diffusion of the Ti self-interstitial along the (101) twin boundary in C54 TiSi2, with a the shortest axis and c the longest | PBEsol (remark: not checked against measurements) | E_seg relative to the same defect in bulk TiSi2 (negative = bound): 0.02 eV